Mg2La3Ag (space group C2/m), Hf at the La position (next to 4 Ag, 6 La and 4 Mg), 1 in 12; rev-vdW-DF2; average DOS within approximately ±0.4 eV of the Fermi level: 1.047 states/eV per atom
Ag3Zn3Al2 (space group C2/m), neutral Al-on-Ag antisite defect (14-fold site), 32-atom cell; r2SCAN; average DOS within approximately ±0.4 eV of the Fermi level: 0.229 states/eV per atom
BaGeAsP (space group I212121); SOGGA11; Debye temperature Θ_D from the average sound velocity: 222.8 K
NiIn2 (space group Fddd), (010)-oriented surface, 7.0 Å film; LDA; average DOS within approximately ±0.2 eV of the Fermi level: 0.586 states/eV per atom
AuCu2InSn4 (space group P-3m1), (11-20)-oriented surface, 10.8 Å film; PET-OMAD-S (machine-learned potential); surface energy σ: 0.7 J m-2
Y2Sc6Sb7As (space group Imm2); PBEsol; volume per atom: 25 A^3/atom
C (space group Fd-3m); r2SCAN; incompressibility: 451 GPa [lab value: bulk modulus 442 GPa (diamond, isothermal)]
Ba6ZrO8 (space group Fm-3m); B3PW91; volume per atom: 21 A^3/atom